Simulation summary

| crystal | space group | system | theory | remark | result |
|---|---|---|---|---|---|
| Zr2SnBaO6 | Amm2 | - | MACE-MPA-0 (machine-learned potential) | - | volume per atom 15.3 Å³/atom |
| ZrPb2O4 | I4/mmm | at 12 GPa | r2SCAN | - | volume per atom 14.6 Å³/atom |
| Cu2HgFrS2 | C2/m | - | PBEsol | - | bulk modulus K 22 GPa |
| Cu2MgO3 | Pmmn | +0.5% strain applied along the [100] axis | PBEsol | doubtful: the average over energy may be far from the value at the Fermi level itself, and can even change the other way | electronic DOS in a window of about ±0.4 eV centered on the Fermi energy 0.358 states/eV per atom |
| Pb2SnZnS4 | Pm | at 4 GPa | HSE06 | - | electron effective mass 0.44 m₀ |
| CuCo6Ta | P4/mmm | +3% strain applied along the [001] axis | MACE-MPA-0 (machine-learned potential) | - | strain energy per atom 4.683 meV per atom; σ_uniaxial (tensile > 0) 4.869 GPa |
| C12H4F4Cl2O2 | P-1 | - | HSE06+D3 | - | a-axis lattice constant 5.803 Å; lattice parameter b 5.760 Å; unit-cell edge length c 9.510 Å; mass density 1.750 g/cm3; mean NN distance 1.267 Å |
| CoPt4Fe5 | P4/mmm | - | PBEsol | without LO-TO splitting | highest phonon wavenumber at q = 0 (without LO–TO splitting) 266 cm⁻¹ |
| In2Pb2S3Po2 | P-3m1 | +2.4% biaxial strain in (0001), no Poisson relaxation | HSE06 | - | calculated direct gap Eg,dir 0.484 eV |
| CuLi3Cl6 | R3 | - | BEEF-vdW | - | maximum spin magnetic moment on a single atom 0.704 μ_B |
| Y2IrCo3 | R-3m | - | PET-OMat-S (machine-learned potential) | without LO-TO splitting | highest phonon wavenumber at q = 0 (without LO–TO splitting) 236 cm⁻¹ |
| Co7Ir | Fm-3m | - | PBEsol | - | formation enthalpy 0.04 eV/atom |
| LiYBaSe3 | Cmcm | - | MACE-MPA-0 (machine-learned potential) | without LO-TO splitting | highest phonon wavenumber at q = 0 (without LO–TO splitting) 373 cm⁻¹ |
| CuAgCdGeSe2Te2 | P1 | - | HSE06 | - | calculated direct gap Eg,dir 0.668 eV |
| GaPtTi4 | I422 | under biaxial strain of +2.4% in the (110) plane | PBEsol | - | volume per atom 16.4 Å³/atom |
| Y3SiN | Cmcm | -0.5% biaxial strain in the (001) plane | PET-OMat-S (machine-learned potential) | - | volume per atom 20.8 Å³/atom |